Computed values

When a slab model of the orthorhombic Pca21 HfO2 (001) surface (free-standing, 6 cation layers) (c as polar axis, both surfaces NH-substituted (2 NH for 2 O per 26 Å² on each), P+ and P− faces as cut) is calculated with r²SCAN+rVV10 (remark: not checked against measurements), the energy of the crystal that it was cut from relative to the bulk monoclinic (P21/c) phase is 44.8 meV per cation.
When randomly distributed B interstitials in molybdenum (Mo) (Im-3m) (defect-to-lattice-site ratio 12.0:100) is calculated with r²SCAN on PBEsol geometries, the density of states at the Fermi level is 0.62 states/(eV atom).
When atomic O adsorbed on Si-terminated tetragonal MoSi2(112) precovered with 7.3 O per nm² (in-plane cell area 1.24 nm²) is calculated with RPBE//rev-vdW-DF2 (remark: the same calculation in rev-vdW-DF2 missed its lab check on clean surfaces; the surface itself rearranges; the layer rearranges into a lower form than its reference; the layer has a lower arrangement that the search missed; may include a further rebuilding of the surface), the formation energy (against H2O(g) and H2(g)) is -1.92 eV and the change in adsorption energy from the clean surface (positive if weaker) is -1.45 eV.
We ran DFT-HSE06 on C_Si–H_i in α-quartz silica (P3221) (charge 0, spin 1/2, about C1 symmetry, nucleus: Si with 4 O at 1.60 to 1.61 Å, 2.93 Å from the atom with the most spin) (remark: this charge is never the stable one; the isotropic part lacks core polarization) and found that its principal ²⁹Si hyperfine value (smallest in size) is -11.9 MHz, its principal ²⁹Si hyperfine value (middle in size) is -12.2 MHz and its principal ²⁹Si hyperfine value (largest in size) is -18.9 MHz.
When the aqueous GeCl(OH)2-OGeH3 + HF reaction (Ge–O cleavage, GeO2 cluster model) (associative attack at 1 molar etchant, with 3 more water molecules included explicitly) is calculated with PBE0-D3(BJ)/SMD//B3LYP-D4 (remark: this method missed its lab check), the Gibbs energy of the reactant complex relative to the separated reactants (25 °C) is 13.6 kJ/mol, the Gibbs energy of the first transition state relative to the separated reactants (Ge-F forms and 2 H transfers, 25 °C) is 33.2 kJ/mol, the Gibbs energy of the first intermediate relative to the separated reactants (adduct, 25 °C) is 13.9 kJ/mol, the Gibbs energy of the second transition state relative to the separated reactants (H transfer, 25 °C) is 15.9 kJ/mol, the Gibbs energy of the second intermediate relative to the separated reactants (adduct, 25 °C) is 15.8 kJ/mol and the Gibbs energy of the third transition state relative to the separated reactants (Ge-O breaks, 25 °C) is 37.3 kJ/mol.
We ran DFT-r2SCAN on an O atom (bonded to 2 In and 1 Ga; to 2 In and 2 Ga without the defect; 3.30 Å from the defect) at an O vacancy holding one H (charge -1; as H on metal; the missing O was bonded to 1 Ga and 3 Zn; nearest metals Zn at 1.8 Å, Zn at 1.9 Å, Zn at 2.0 Å, Ga at 3.0 Å and In at 3.3 Å) in amorphous InGaZnO4 (remark: not checked against measurements; a learned potential made the glass; it may ionize in a larger cell; metals trap two of the electrons, and in HSE06 such forms are almost never as stable as charge +1; without the cell's charged background, about 0.2 eV higher per unit of positive charge; with the core hole its sign may differ) and found that its initial-state O 1s binding-energy shift (relative to its element's mean in the defect-free film) is -0.29 eV and its initial-state O 1s binding-energy shift (relative to the same atom without the defect) is -0.21 eV.
When the reaction [C2H3O2]* + Mo(MeCp)(CO)2(NO) → [C2H3O2]Mo(MeCp)(CO)(NO)* + CO (Mo(MeCp)(CO)2(NO) = dicarbonyl(methylcyclopentadienyl)(nitrosyl)molybdenum) at a full inhibitor layer of acetic acid (bound by AcOH + NH2* → C2H3O2* + NH3; 4.3 per nm²), less one molecule per cell, on amorphous Si3N4 film surface with NH2 and NH site densities of 4.3 and 4.3 nm⁻², respectively (supercell area 1.16 nm², p_gas = 10 Pa) is calculated with transition-state theory on r²SCAN+rVV10 (remark: not checked against measurements; its edge-sharing tetrahedra may be unusually reactive; one patch of a glass that a learned potential made; the slab has a lower form; with estimated vibrations), the log10 of the rate constant of desorption of the gaseous product in s⁻¹ (250 °C) is 11.8 and the log10 of the reaction probability per collision (250 °C) is -13.5.
When Mo(NMe2)4 adsorbed on bare Cu(111) (0.67 intact molecules per nm²) is calculated with rev-vdW-DF2, the shortest bond from adsorbate Mo to surface Cu is 2.71 Å.
We ran r²SCAN+rVV10 on a free-standing (111) film of 2 cation layers cut from polar orthorhombic (Pca21) ZrO2 (polar axis c, bare) (remark: not checked against measurements) and found that its polar displacement in the film's middle as a share of the bulk's (along the bulk's direction) is 48 %, its polar displacement of the cations relative to the anions in the film's middle (in-plane magnitude) is 0.183 Å and its polar displacement of the cations relative to the anions in the film's middle (toward the positive face) is 0.006 Å.
We ran r²SCAN-D4//ωB97X-D3(BJ) on the gas-phase dissociative ionization e⁻ + Mo(acac) → Mo⁺ + acac + 2 e⁻ (acac: acetylacetonato) (remark: not checked against measurements; a ground state's spin is unsure) and found that its thermochemical threshold energy at 0 K is 10.53 eV.
We ran r²SCAN-D4//ωB97X-D3(BJ) on the product complex of the gas-phase protolysis RuCp2 + CH3OH → Ru(CH3O)Cp + CpH (singlet) (remark: not checked against measurements) and found that its enthalpy at 298 K relative to the separated reactants is 111.2 kJ/mol.
When rhodium on the titanium sublattice at the γ_us configuration for (10-10) slip by 1/3[-12-10] in titanium (Ti) (P63/mmc) is calculated with RPBE on r²SCAN geometries (remark: not checked against measurements), the segregation energy (on the site nearest the fault plane, negative if bound) is -0.238 eV and the segregation energy (on the lowest site near the fault, negative if bound) is -0.445 eV.
We ran r²SCAN on r²SCAN+rVV10 geometries on a C atom (in C5H13AlO; bonded to 3 H and Al; one of 2 alike) of reacted AlMe2(OiPr) (inserted into a surface Si-Si bond) on 2×1-reconstructed Si(100) slab with both atoms of every dimer singly H-terminated (adsorbed at a surface density of 0.85 × 10¹⁴ per cm²) (remark: other products may be lower) and found that its Bader charge of C (ground state) is -0.66 e, its Bader charge of C (with the core hole, counting its charge) is -1.35 e and its adsorbate's gain of Bader electrons with the core hole (which overstates the charge transfer) is 0.17.
We ran DFT (LDA) on Sc-doped layered hexagonal AlN (20.8% of cation sites, layers held flat) (fully relaxed Al38Sc10N48 supercell, one special quasi-random structure) (remark: not checked against measurements) and found that its energy relative to the wurtzite phase is 88.3 meV per formula unit.
We ran optB88-vdW//rev-vdW-DF2 on the reaction CH3CH2OH* → CH3CH2O* + H* on Ru(0001) precovered with 1.9 (Cp) per nm² (1.59 nm² cell) (remark: the same calculation in rev-vdW-DF2 missed its lab check on clean surfaces' barriers; any barrier to entering the layer is left out) and found that its energy of the transition state relative to the gas-phase reactant is -0.18 eV.
We ran DFT-r2SCAN on migration of the Si_Al–V_Al pair in θ-alumina (path: the lowest for long-range travel along one line, charge -2) (remark: a rival form or path lies close; not checked against measurements) and found that its migration volume (positive if pressure raises the barrier) is 1.4 Å³, its slope of the migration barrier with tensile biaxial strain in the (001) plane is -166 meV/% and its slope of the migration barrier with tensile strain under uniaxial stress along [100] is 53 meV/%.
When the gas-phase dissociation MoO2(acac) → MoO2 + acac (acac: acetylacetonato) is calculated with B2GP-PLYP-D3(BJ)//ωB97X-D3(BJ) (remark: not checked against measurements), the bond dissociation energy at 0 K is 5.38 eV.
When the reaction O-H* + Hf(OtBu)4 → O-Hf(OtBu)3* + tBuOH (Hf(OtBu)4 = tetrakis(tert-butoxo)hafnium) on OH-covered Cu2O(100) (5.6 bridging OH per nm²), a model for native Cu oxide (supercell area 1.43 nm², p_gas = 10 Pa) is calculated with transition-state theory on HSE06-D3(BJ)//r²SCAN+rVV10 (remark: r2SCAN+rVV10 missed its lab check on sticking probabilities; crowded by its periodic images), the log10 of the reverse rate constant in s⁻¹ (250 °C) is 5.9 and the log10 of the reaction probability per collision (250 °C) is 0.0.
When the point defect N_P in gallium phosphide (GaP) (charge 0, atom: P with 4 Ga at 2.36 Å, 5.4 Å from the defect) is calculated with HSE06 ΔSCF on r²SCAN geometries (remark: such values missed their lab check, which had only other elements), the core-level P 2p binding-energy shift (relative to the perfect crystal) is -0.05 eV.
We ran B3LYP-D4/C-PCM on the cleavage of the Si–N bond of the silicon nitride cluster model Si(NH2)2(OH)-N(SiH3)2 by H3PO4 in aqueous solution (associative attack at 1 molar etchant, with 3 more water molecules included explicitly) (remark: this method missed its lab check; probably overstates the barrier, as another protonated group would leave first; ωB97M-V's Si-N barriers are far below those from measured etch rates) and found that its Gibbs energy rise at 25 °C (between the two points that set ωB97M-V's barrier) is 59.8 kJ/mol.
We ran r²SCAN+rVV10 on rescaled PBEsol geometries on the (7 -1 1) surface plane of aluminum (Al) (Fm-3m) (unreconstructed (100) vicinal) (remark: not checked against measurements) and found that its work function is 4.35 eV.
We ran RPBE on rescaled r²SCAN geometries on an isolated [110] wire in vacuum, 0.46 nm in diameter, of cobalt disilicide (CoSi2) (Fm-3m) (5 atoms per unit cell, composition Co2Si3) (remark: this method missed its lab check on elements' work functions) and found that its work function is 4.36 eV.
We ran RPBE on r²SCAN geometries on cobalt diffusing interstitially in tantalum (Ta) (P42/mnm) (remark: not checked against measurements) and found that its solution energy at the highest saddle (against bulk Co) is 2.34 eV.
We ran LAK + Boltzmann transport with a constant mean free path on zirconium dodecaboride (ZrB12) (Fm-3m) (at the r2SCAN equilibrium geometry) (remark: not checked against measurements) and found that its transverse orbital magnetoresistance Δρ/ρ (averaged over three axes, with field times mean free path at 100 T nm) is 0.26 %, its transverse orbital magnetoresistance Δρ/ρ (averaged over three axes, with field times mean free path at 1000 T nm) is 12 %, its longitudinal orbital magnetoresistance Δρ/ρ (averaged over three axes, with field times mean free path at 100 T nm) is 0.13 % and its longitudinal orbital magnetoresistance Δρ/ρ (averaged over three axes, with field times mean free path at 1000 T nm) is 5.5 %.
We ran DFT-r2SCAN on Ta3B2 (P4/mbm) (remark: not checked against measurements) and found that its Fermi surface area summed over both spins is 20.2 Å⁻², its mean Fermi velocity is 7.00 ×10⁵ m/s and its density of states at the Fermi level is 0.243 states/(eV atom).
When the reaction HN(CH3)2* → N(CH3)2* + H* on Al/Sc-terminated Al3Sc(111) is calculated with optB88-vdW//rev-vdW-DF2 (remark: the same calculation in rev-vdW-DF2 missed its lab check), the activation barrier from the adsorbed reactant is 1.07 eV and the energy of the transition state relative to the gas-phase reactant is -0.13 eV.
When cyclo[C(O)CCHCHCHCCH2CH2](ads) → CCHCHCHCCH2CH2CO(ads) on Rh(211) is calculated with rev-vdW-DF2 (remark: this method missed its lab check), the activation barrier from the adsorbed reactant is 0.97 eV.
When the point defect Zn_Zr in HZO (HfZrO4) (Cmmm) is calculated with DD-RSH-CAM, the transition level above valence band (+3/+2) is 1.57 eV, the transition level below conduction band (+3/+2) is 4.89 eV, the transition level above valence band (+2/-1) is 1.75 eV, the transition level below conduction band (+2/-1) is 4.70 eV, the transition level above valence band (-1/-2) is 1.75 eV and the transition level below conduction band (-1/-2) is 4.70 eV.
We ran r²SCAN on HSE06 geometries on interstitial C in 3C-SiC (F-43m) (3C polytype, charge 0, spin 1, about D2d symmetry, nucleus: Si with 4 C at 1.88 to 1.90 Å, 3.46 Å from the atom with the most spin, mean of 8 alike) and found that its net spin on the atom (in its Voronoi cell) is 0.001 electrons.
When nitrogen substituting for oxygen in amorphous indium gallium oxide with In:Ga = 3:1 (O site originally coordinated by two Ga at 1.84 and 1.88 Å and one In at 2.18 Å) is calculated with DD-PBE0 (remark: a learned potential made the glass; not checked against measurements, and a related check on crystals missed; a single hole may be bound too weakly; one site in one model), the transition level below conduction band (+1/0) is 0.64 eV, the transition level below conduction band (0/-1) is 0.90 eV, the transition level above valence band (+1/0) is 2.36 eV and the transition level above valence band (0/-1) is 2.10 eV.
We ran DFT-HSE06 on N on O's site next to interstitial H in bixbyite In2O3 (Ia-3) (charge +1, spin 1/2, about C1 symmetry, nucleus: O with 4 In at 2.12 to 2.23 Å, 2.89 Å from the atom with the most spin) (remark: this charge is never the stable one) and found that its principal ¹⁷O hyperfine value (smallest in size) is -0.54 MHz, its principal ¹⁷O hyperfine value (middle in size) is -1.38 MHz, its principal ¹⁷O hyperfine value (largest in size) is -23.2 MHz and its core-polarization part of the isotropic ¹⁷O hyperfine coupling is 5.84 MHz.
When gaseous VCl3(NHMe) (name: trichloro(methylamido)vanadium) is calculated with PBE0-D3(BJ)//ωB97X-D3(BJ) (remark: not checked against measurements; the double hybrid and the other functionals disagree; the ion is at best metastable), the adiabatic ionization energy is 8.58 eV.